First-principles data

crystal & system & method & remark & initial-state ΔBE(O 1s) vs. the O mean in the defect-free film [eV] & O 1s binding energy shift without final-state effects, relative to the same atom in the absence of the defect [eV] \\
\hline
amorphous InGaZnO4 (a-InGaZnO4) & O atom (bonded to 1 In, 1 Ga and 2 Zn; 3.98 Å from the defect) at interstitial H (charge -1; as H on metal; nearest metals Zn at 1.7 Å, Zn at 1.7 Å, Ga at 2.2 Å, In at 2.8 Å and In at 3.0 Å) & r2SCAN meta-GGA & not checked against measurements; a learned potential made the glass; usually not the lowest form at this charge; without the cell's charged background, about 0.2 eV higher per unit of positive charge; with the core hole its sign may differ & 0.12 & -0.03 \\